First-principles data

Compound	Symmetry	Case	Theory	Density of states within about 0.2 eV of the Fermi level [states/eV per atom]
CuGe2PdSr (100)	I-4m2, No. 119	6.5 Å thick film	HSE06	0.478
C8La (10-11)	P6/mmm, No. 191	6.3 Å thick film	MGGAC	0.150